* Ge4H, 2D sheet, Br-terminated in place of the outermost H: HSE electron affinity 5.2 eV
* AlB3P4 (#12), 2D sheet, 1-layer: optB88-vdW electron affinity 5.2 eV
* AlInPSb (#160), (11-20) slab, 6.4 Å slab: HSE06@PBE electron affinity 4.4 eV
* SnPbTe2 (#123), (110) slab, 6.4 Å slab: LDA electron affinity 3.7 eV
* BN (#216), (110) slab, 3.8 Å slab: PW91 electron affinity 5.8 eV [expt.: BN (cubic, F-43m): electron affinity -0.3 eV]
* SnGeSb4Te8 (P2/m), sheet, 1 layer: HSE06@PBE electron affinity 4.0 eV
* Si2GeSn (#160), (11-20) slab, 6.1 Å film with H-terminated surfaces: GGA-PBE electron affinity 3.2 eV
* 3R-MoSe2, 2D sheet, 1-layer: r²SCAN electron affinity 3.8 eV
* GaSc2N3 (#164), (10-10) slab, 5.5 Å slab: PW91 electron affinity 3.2 eV
* GaInPSb (#156), (11-20) slab, 6.3 Å slab: LDA electron affinity 4.6 eV
* GaInAs2 (#8), (010) slab, 8.3 Å slab: r2SCAN+D3(BJ) electron affinity 3.9 eV
* MoW3S7Te (#8), 2D sheet, 1-layer: r2SCAN+D3(BJ) (remark: doubtful) electron affinity 3.7 eV